Calculated properties

Compound	Case	Method	Shortest copper-ruthenium distance [angstrom]	Minimum Cu-Cu distance [angstrom]	Copper solute charge by Bader partitioning [e]	Increase in normal expansion over the pure, solute-free grain boundary [angstrom]
Cu guest atoms at the symmetric (10-11)[1-210] tilt boundary of hcp Ru	substituting for Ru, 7.6 solute atoms per nm²	r2SCAN meta-GGA	2.48	2.70	0.04	-0.17